According to rev-vdW-DF2, Ti(N(CH3)2)Cl2 adsorbed on Al-terminated γ-TiAl(110) has a longest Ti-Cl bond length within the adsorbate of 2.38 Å. At the r2SCAN+rVV10 level, one Rh atom on free-standing graphene with a divacancy whose 4 rim atoms are replaced by N and O in turn (where it lands, in a periodic sheet of 70 atoms) shows a work function (on the atom's side) of 3.79 eV. According to LAK on r2SCAN geometries, an O atom (bonded to 2 In and 2 Zn at 2.07 to 2.17 Å) in amorphous InZnO_x (In/Zn = 1/2) (quenched structure 1, no defects) (remark: such values missed their lab check; a learned potential made the glass) has a quadrupole coupling C_Q of ¹⁷O of 1.73 MHz. According to RPBE + transition-state theory with r2SCAN vibrations, Zr4Al3 (space group P6/mmm) (0.2 at.% excess Zr) (remark: the same calculation in r2SCAN missed its lab check on diffusion in compounds; leaves out a mechanism that could be faster; a lower path may exist) has a Arrhenius activation energy at 300 °C of the net-transport (not tracer) diffusivity of Zr (along c) of 2.90 eV, a log10 of the net-transport (not tracer) diffusivity of Zr in cm²/s at 100 °C (along c) of -39.3, a log10 of the net-transport (not tracer) diffusivity of Zr in cm²/s at 300 °C (along c) of -25.6 and a log10 of the net-transport (not tracer) diffusivity of Zr in cm²/s at 400 °C (along c) of -21.8. At the r2SCAN ΔSCF on HSE06 geometries level, an N atom (bonded to 1 H at 1.00 Å and 3 Ga at 1.95 to 1.96 Å; bonded to the added H; 6.2 Å into the GaN from the interface at the N face (000-1) of GaN) at interstitial H (charge +1; 5.2 Å into the GaN from the interface at the N face (000-1) of GaN) in a stack of SiO2 on polar GaN surfaces (remark: atoms' shifts narrowly missed their lab check; one small model of the interface) shows a core-level N 1s binding-energy shift (relative to the mean line inside the GaN without the defect) of 1.19 eV. At the RPA+rSE@PBEsol//r2SCAN+rVV10 level, SiMe3(NMe2) adsorbed on fluorinated monoclinic HfO2(001), with 7.6 bridging F per nm² (coverage 0.95 per nm², intact) (remark: not checked against measurements; one of several forms of this termination; the surface is metastable, as it has a lower form) shows an adsorption energy (negative if bound) of -1.38 eV. According to r2SCAN + harmonic transition-state theory, oxygen vacancy (V_O) close to the interface between amorphous HfO2 and amorphous Al2O3 (0.1 Å into the amorphous Al2O3 from interface 1, total charge +2, reaction: H in the O vacancy + H on a nearby anion → the vacancy + H2) (remark: one path at one site in one model; only H's modes are counted; no tunnelling; not checked against measurements) has a kinetic isotope effect on the forward rate, hydrogen over deuterium (at 125 °C) of 3.1, a kinetic isotope effect on the forward rate, hydrogen over deuterium (at 400 °C) of 2.1, a kinetic isotope effect on the reverse rate, hydrogen over deuterium (at 125 °C) of 1.9 and a kinetic isotope effect on the reverse rate, hydrogen over deuterium (at 400 °C) of 1.8. According to binary-encounter-Bethe (BEB) theory on Hartree-Fock orbitals with an ωB97M-V threshold, gaseous NbF5(CO) (name: carbonylpentafluoroniobium) (remark: not checked against measurements; its ionization threshold is unsure; Hartree-Fock's electronic state may differ from DFT's) has a total electron-impact ionization cross section at 200 eV of 9.34 Å², a total electron-impact ionization cross section at 500 eV of 6.31 Å² and a total electron-impact ionization cross section at 1000 eV of 4.05 Å².